r2SCAN+rVV10 predicts that a free-standing (110) film of 8 cation layers cut from monoclinic (P21/c) Hf0.5Zr0.5O2 (Hf and Zr in alternate planes, with 3 HCl taken up on each face per 38 Å² cell) (remark: not checked against measurements; sensitive to the arrangement of H) has a cation layer 7–8 spacing (numbering from the higher-E_vac side) of 1.610 Å.